First-principles data

ωB97M-V/C-PCM//B3LYP-D4 gives the aqueous cleavage of the P-O bond of PO(OH)2-OPO(OH)2 (a cluster model of phosphosilicate glass) by HF with H3O⁺ (with 3 extra water molecules treated explicitly, 1 mol L⁻¹ preassembled etchant, via an associative pathway) (remark: this method missed its lab check; in ωB97M-V/SMD it lies below a neighboring minimum, so is no barrier from that side) a free energy of the hydrogen-transfer transition state TS2 with respect to the isolated reactants at 25 °C of 44.5 kJ mol⁻¹.

ωB97M-V//ωB97X-D3(BJ) predicts that the gas-phase dissociation Me2S2⁻ → CH3SSCH2 + H⁻ (parent molecule: dimethyl disulfide) (remark: not checked against measurements) has a ΔE of dissociation at 0 K of 3.36 eV.

HISS gives the molybdenum interstitial (Mo_i) in m-hafnium(IV) oxide (total magnetic moment 2 μB for q = +2 and 1 μB for q = +1, metastable configuration at q = +1) (remark: such barriers missed their lab check, and real ones can be far lower) a classical electron-capture energy barrier from the crossing of the configuration-coordinate curves, initial charge +2 of 0.51 eV and a Marcus barrier for conduction-band electron capture by the +2 charge state of 0.46 eV.

HSE06 on r²SCAN+rVV10 geometries gives P21/c ZrO2 co-doped with 3.12% Gd and 3.12% Ga on the cation sublattice, charge-compensated by vacancies on 1.56% of O sites (zero stress, one Zr30GdGaO63 special quasirandom structure (SQS)) (remark: not checked against measurements; 4f levels left out) a HOMO energy relative to the polar Pca2_1 phase, anion-aligned of -0.03 eV and a conduction band minimum relative to that of the polar Pca21 phase (aligned at the anions) of 0.12 eV.

scalar-relativistic MP2 predicts that the isolated neutral Ge–Ge diatomic system (lowest electronic state found, head-on collision, vs. center-of-mass energy) (remark: not checked against measurements) has a r_min at 1 eV of 1.711 angstrom, a r_min at 3 eV of 1.629 angstrom, a r_min at 10 eV of 1.463 angstrom, a r_min at 30 eV of 1.252 angstrom, a r_min at 100 eV of 1.003 angstrom and a r_min at 300 eV of 0.798 angstrom.

r2SCAN meta-GGA gives slip by 1/2[1-11] on (110) in CuAl2 (I4/mcm) (between atomic planes 1.35 Å apart) a Burgers vector magnitude of the slip of 4.875 angstrom.

r²SCAN+rVV10 gives one He atom in amorphous SiBCN (hydrogen content 8 at.%, cell composition Si28B24N54C8H10) (guest in the most stable position of one cell, its centre 3.03 Å from the nearest atom of the empty glass, nearest guest–host pair He–H at 3.03 Å) (remark: not checked against measurements; the glass is a bond-switching model) an incorporation energy E_inc (free-gas reference, negative means bound) of -0.05 eV and a change in zero-point energy on dissolution of 0.01 eV.

PBEsol on HSE06 geometries predicts that the model's 3 O atoms bonded to two In and one Al in the amorphous In3GaZn2O8 in a stack of amorphous In3GaZn2O8 capped with amorphous Al2O3 (remark: atoms' shifts narrowly missed their lab check; one small model of the interface) has an average O 1s binding-energy shift in the initial-state approximation, referenced to the mean of the oxygen atoms inside the amorphous In3GaZn2O8 of -0.68 eV, a min. initial-state O 1s CLS (vs. a-In3GaZn2O8 interior average) of -0.88 eV and a maximum initial-state O 1s XPS chemical shift, measured from the mean peak position inside the amorphous In3GaZn2O8 of -0.43 eV.